DFT results

1. marcasite FeS2 in Pnnm: DFT-PBEsol formation energy from the elements -0.72 eV per atom; vs experiment: formation enthalpy = -169.4 kJ/mol (marcasite, 298 K)
2. SiGe₅P₈ in Pm: DFT-PBEsol mean P-site bond distance (CN = 3) 2.333 Å
3. InGaSSe in P6̄m2: PBE+D3(BJ) minimum optical phonon frequency ω_min at the Γ point (imaginary modes negative) 19.73 cm⁻¹
4. YIn₂AlO₆ in R3, +0.8% uniaxial strain along [0001]: DFT-r2SCAN volume per atom 12.1 Å³ per atom